shortite Na2Ca2C3O9, chlorine at the oxygen position (site 3 of 4), 11.1% Cl substitution
functional: mTASK
total magnetization of the cell: 1 μ_B
largest on-site spin moment: 0.354 μ_B

Mo2S3Se (P-6m2), Br substituting for S (site 3 of 3), 1 in 18
functional: rVV10
remark: doubtful: the moment doesn't fit the electron count, so bands are partly filled on this k-mesh
total magnetization of the cell: 0.520 μ_B
largest on-site spin moment: 0.109 μ_B

PdSe6Cl2 (P2_1/c, No. 14), neutral chlorine antisite on the palladium site, 36-atom supercell
functional: DFT (PBEsol)
remark: doubtful
total magnetization of the cell: 0.000 μ_B
largest on-site spin moment: 0.000 μ_B

K2NaMnCl6 (I4/m, No. 87), neutral chlorine vacancy (2-fold site), 30-atom supercell
functional: r2SCAN+rVV10
total magnetization of the cell: 13 μ_B
largest on-site spin moment: 4.183 μ_B

In4PAs2Sb (I-42m, No. 121), titanium at the indium position, substitution level 1/16
functional: r2SCAN+rVV10
total magnetization of the cell: 0.926 μ_B
largest on-site spin moment: 0.790 μ_B

TiV2MoO10 (P4, No. 75), neutral vanadium vacancy, 28-atom supercell
functional: DFT-LDA
total magnetization of the cell: 1 μ_B

K2Cu3Se4O12 (P-1, No. 2), fluorine at the oxygen position (site 5 of 6), substitution level 1/24
functional: DFT (PBEsol)
total magnetization of the cell: 5 μ_B
largest on-site spin moment: 0.608 μ_B

L12 CrPt3, bismuth at the platinum position, substitution level 1/24
functional: WC
remark: doubtful
total magnetization of the cell: 24.1 μ_B